DFT results

r2SCAN+rVV10 predicts that a freestanding (11-20)-oriented α-Al2O3 (corundum structure, R-3c) film 6 cation layers thick (hkl in the 4.8 × 4.8 × 13.0 Å cell setting, 1 NH3/36 Å² adsorbed on each face) (remark: not checked against measurements) has a cation interlayer distance d_1,2, counted from the surface and averaged over the two sides of the slab of 2.377 Å, a cation interlayer distance d_2,3, counted from the surface and averaged over the two sides of the slab of 2.381 Å and a cation interlayer distance d_3,4, counted from the surface and averaged over the two sides of the slab of 2.375 Å. r2SCAN+rVV10 gives Mg in place of Zn at the 180° domain wall on (21-30) in wurtzite ZnO (an IDB* with a kink every 2½ cells, whose step moves those kinks, charge 0, one defect per 89 Å² of wall) (remark: not checked against measurements) a domain-wall step barrier through the defect, easier direction of 0.501 eV, an activation energy for the domain wall to step through the defect (harder direction) of 0.501 eV, an overall DW propagation barrier across the defect site (easier direction) of 0.510 eV, an Ea for domain-wall motion past the defect (overall, hard direction) of 0.510 eV and an activation energy for motion of an equal area of pristine domain wall of 0.491 eV. one-shot HSE06 on r2SCAN+rVV10 orbitals and geometries predicts that a free-standing (100) film of 7 cation layers cut from monoclinic (P21/c) Hf0.5Zr0.5O2 (Hf and Zr in alternate planes, bare) (remark: not checked against measurements) has a surface energy σ (mean of both faces) of 1.94 J m⁻² and an energy difference E − Em (m: bulk monoclinic P21/c phase) of 473.6 meV per cation. r2SCAN+rVV10 with HSE06 band edges gives C replacing W (C_W) in 2H-S2W (chemical potentials referenced to the elemental phases) (remark: not checked against measurements) a defect formation energy E^f for a mid-gap Fermi level of 7.81 eV and an energetically most favorable charge state, Fermi level halfway between VBM and CBM of -1 e.